Simulation summary

| Crystal | Space group | Case | Method | E_int of the pair (< 0 for attraction) [eV] |
|---|---|---|---|---|
| Y3Sc2AlPN5 | P1, #1 | dopants on mutually distant sites | r2SCAN+D3(BJ)-ATM | 0.377 |